DFT results

CsRuIrAs2 (I-4m2, no. 119) / r²SCAN / formation energy from the elements: -0.58 eV per atom
LaNi3AuGa (P2/m) / r²SCAN / elastic tensor component C44: 41.2 GPa / elastic tensor component C55: 46.9 GPa / elastic tensor component C66: 68.5 GPa / elastic tensor component C15: 8.6 GPa / elastic tensor component C25: -1.5 GPa / elastic tensor component C35: -11.5 GPa
TaFeRhGa (F-43m) / r²SCAN / interband contribution to ε2 at 3 eV: 23 / interband contribution to ε2 at 5 eV: 13
Ag7TeSe3 (Cm) / r²SCAN / electric field gradient Vzz at Te: -20.7 ×10²¹ V/m² / EFG asymmetry (Te): 0.03
C24H14O4 (P-1, no. 2) / r2SCAN + SOC / valence-band spin splitting: 0.00 meV / valence-band spin-splitting coefficient α: 0.00 eV Å / conduction-band spin splitting Δc: 0.00 meV / linear spin-splitting coefficient of the conduction band: 0.00 eV Å
Ca6PdZn5 (Cmmm) / r²SCAN / ρλ product along the least favorable axis: 13.8 ×10⁻¹⁶ Ω m²
Gd3Rh2Ag (P4/mmm, no. 123) / r²SCAN / interband contribution to ε2 at 3 eV: 11 / interband contribution to ε2 at 5 eV: 8.0
SrFePdP (P4/nmm, no. 129) / r²SCAN / Fermi-level density of states: 0.33 per eV per atom